Computed values

Compound & Case & Method & Remark & net Bader charge on the reacting O atom at the saddle point [e] & net Bader charge on the reacting Si atom at the saddle point [e] & net Bader charge on the reacting Cl atom at the saddle point [e] \\
\hline
am-SiO2 with 4.1 F per nm² of surface & etch step (*O)SiF3 + Cl(g) → *O• + SiClF3(g) (Cl• breaking the last Si-O back bond, from the Si side; once the site has reacted with 1 HF), Si site with initial d(Si–F) = 1.56, 1.56, 1.57 Å and d(Si–O) = 1.60 Å, 1.45 nm² supercell & r2SCAN+rVV10 & one patch of a glass that a learned potential made; one site of one small amorphous model; the surface is metastable, as it has a lower form & -1.10 & 3.33 & -0.51 \\